First-principles data

SrCuGaN(100) surface (No. 129), 15.0 Å thick film
functional: r2SCAN meta-GGA
electronic DOS in a window of about ±0.2 eV centered on the Fermi energy: 0.322 states/eV per atom

Fe2Co3Ir7 (No. 65)
functional: AM05
net magnetic moment μ: 0.69 μ_B/atom

AlGeTe3 (No. 162)
functional: r²SCAN-L
remark: doubtful
m_e*: 0.32 m0

MnFeAl2(100) surface (No. 119), 7.2 Å thick film
functional: DFT-LDA
electronic DOS in a window of about ±0.2 eV centered on the Fermi energy: 0.844 states/eV per atom
spin polarization near the Fermi level: -27.75 %
maximum site-projected spin moment: 3.214 μB

Ti5WRu4 (P4/mmm), neutral W vacancy, 40-atom cell, from the pure elements
functional: r2SCAN meta-GGA
formation enthalpy: 1.93 eV

BaMn2Ge2 (I4/mmm), (101) surface, 3.8 Å film
functional: HISS
electronic DOS in a window of about ±0.2 eV centered on the Fermi energy: 0.178 states/eV per atom
spin polarization near the Fermi level: 100 %
maximum site-projected spin moment: 4.136 μB

Ga6NP3As2 (No. 1), neutral N_P defect (site 2 of 3), 24-atom supercell, elemental reference states
functional: GGA-PBEsol
formation enthalpy: 1.25 eV

VIrGa (No. 189)
functional: PET-OMat-S (machine-learned potential)
B_0: 201 GPa